{"formula": "NaBrO2", "sg": "P21/c", "case": "(10-2) surface", "xc": "DFT-r2SCAN", "ionization potential [eV]": 5.36}
{"formula": "ordered SrSe0.5S0.5 (10-14)", "sg": "R-3m, No. 166", "xc": "r²SCAN+rVV10", "ionization potential [eV]": 4.71}
{"formula": "Sr2NiNbO6", "sg": "I4/m", "case": "(121) surface", "xc": "DFT-r2SCAN", "ionization potential [eV]": 5.23}
{"formula": "wurtzite InP (10-10)", "measured": "InP (F-43m): ionisation energy = 5.75 eV", "xc": "r²SCAN+rVV10", "ionization potential [eV]": 5.36}